## restructured form of amorphous Al2O3 with F, recoil ejection of AlF2 from the surface, outward-normal kick to the whole AlF2 group incl. shared ligands, 4 Al-O and 2 F-Al bonds to the surface, Al 2.99 Å below the highest atom, 1.11 nm² cell, 0 K, one trajectory, 22.45 eV recoil
r²SCAN molecular dynamics results
remark: a learned potential made the glass
Δz(AlF2, t = 57.02 fs): 3.53 Å
Δz(AlF2, t = 69.46 fs): 4.07 Å
Δz(AlF2, t = 80.54 fs): 4.51 Å
Δz(AlF2, t = 95.97 fs): 5.06 Å
Δz(AlF2, t = 110.27 fs): 5.55 Å
Δz(AlF2, t = 124.94 fs): 6.03 Å